Calculated properties

H-terminated Si(100)-(2×1), one H per dimer atom, with 0.8 HCl per nm² adsorbed, removal of one surface atom as SiH2(g), 1.18 nm² cell | RPBE//r2SCAN+rVV10 (remark: not checked against measurements; a rebuilt layer, which a real surface needn't reach; an upper bound) | E_removal (easiest site found, any ligands from the surface) 3.82 eV